Calculated properties

Formula	Symmetry	Case	Method	Remark	b(¹⁹⁵Pt) (A_∥ = a_iso + 2b) [MHz]
tetragonal SrTiO3	I4/mcm	Pt on Ti's site, charge -1, spin 1/2, about C1 symmetry, nucleus: Pt with 6 O at 2.00 to 2.17 Å, part of the defect and with the most spin	r2SCAN on HSE06 geometries	transition-metal guests' couplings missed their lab check; some of the distortion may be the host's own; the orbital term is left out, and may be large; in a test radical the isotropic part was over 25% off the all-electron value	214
cubic GaP	-	Pt_Ga, charge +1, spin 1, about Cs symmetry, nucleus: Pt with 4 P at 2.31 to 2.34 Å, part of the defect and with the most spin	r2SCAN on HSE06 geometries	transition-metal guests' couplings missed their lab check; the ground state is unsure; the orbital term is left out, and may be large; in a test radical the isotropic part was over 25% off the all-electron value	-104